With r²SCAN+rVV10, we obtain for monoclinic ZnCr₂O₂Cl₄ (Cm, #8) (remark: the magnetic order is undecided) a net magnetic moment μ of 0.7 Bohr magnetons per atom.